Simulation summary

According to RPBE, hexagonal Er₂Os₃Ir (space group P6₃/mmc) has a RPBE adsorption energy difference E_ads(N) − E_ads(O) of 0.34 eV.